Within ωB97X-D3(BJ), gaseous SH(OEt) (name: ethoxohydridosulfur) is found to have a net atomic charge of sulfur in the Hirshfeld scheme of 0.02 e, a Hirshfeld net atomic charge of the lone H substituent at the central S of 0.06 e and a net charge on the OC2H5 ligand from Hirshfeld population analysis of -0.08 e. P on Ga's site in zinc-blende GaAs (F-43m) (charge 0, atom: As with 3 Ga at 2.42 Å, 2.2 Å from the defect) was studied in HSE06 ΔSCF on r2SCAN geometries (remark: such values missed their lab check; metastable, as the same atoms form a lower defect; one k-point can split like atoms by about 0.3 eV), where its As 3d core-electron binding energy shift (ΔCEBE) relative to the pristine lattice equals -0.72 eV.